DFT results

When the reaction Mo(cht)(CO)2* + H2 → Mo(cht)(CO)(H2)* + CO on β-Si3N4(0001) with 6.0 OH and 6.0 NH per nm², carrying the product of Mo(cht)(CO)3 → Mo(cht)(CO)2* + CO (1.50 nm² periodic slab model) is calculated with rev-vdW-DF2//r2SCAN+rVV10 (remark: not checked against measurements; a lower path may exist; the precursor's own reaction is doubtful; the slab has a lower form), the activation barrier from the adsorbed state is 1.62 eV and the E_TS − E(separated reactants) is 1.54 eV.

When the reaction Ru(tmm)(CO)3 → Ru(tmm)(CO)2* + CO* (Ru(tmm)(CO)3 = tricarbonyl(trimethylenemethane)ruthenium) at a full inhibitor layer of (dimethylamino)trimethylsilane (bound by SiMe3(NMe2) → SiC5H14N* + H*; 2.7 per nm²), less one molecule per cell, on bare CoSi₂(111) slab with a Si-Co-Si top trilayer (1.10 nm² periodic slab model) is calculated with optB88-vdW//r2SCAN+rVV10 (remark: not checked against measurements), the reaction energy before product desorption, relative to the separated reactants is -1.52 eV.

We ran transition-state theory on rev-vdW-DF2//r2SCAN+rVV10 on tricarbonyl(2,3-dimethylbutadiene)ruthenium adsorbed on amorphous HfO₂ slab terminated by 6.7 F per nm² (1.19 nm² periodic slab model) (remark: not checked against measurements; one patch of a glass that a learned potential made; the slab has a lower form) and found that its Arrhenius desorption activation energy of the intact molecule at 250 °C is 0.80 eV, its log10 of the rate constant for non-dissociative desorption in s⁻¹ at 150 °C is 9.4, its log10 of the rate constant for non-dissociative desorption in s⁻¹ at 250 °C is 11.2 and its log10 of the rate constant for non-dissociative desorption in s⁻¹ at 350 °C is 12.4.

When the reaction Co(C5H5)* + H2 → CoH* + CpH on TiN(111), with a full layer of O in the places of the next N, and H on one O in three, carrying the product of O-H* + CoCp2 → O-Co(C5H5)* + CpH (A = 0.93 nm², P = 10 Pa) is calculated with transition-state theory on optB88-vdW//r2SCAN+rVV10 (remark: not checked against measurements; the precursor's own reaction is doubtful; the reference surface isn't in its lowest form), the log10 of the net turnover frequency in s⁻¹ at 150 °C, neglecting competing reactions is -14.5, the log10 of the net turnover frequency in s⁻¹ at 250 °C, neglecting competing reactions is -12.4, the log10 of the net turnover frequency in s⁻¹ at 350 °C, neglecting competing reactions is -9.3 and the log10 of the net turnover frequency in s⁻¹ at 450 °C, neglecting competing reactions is -7.1.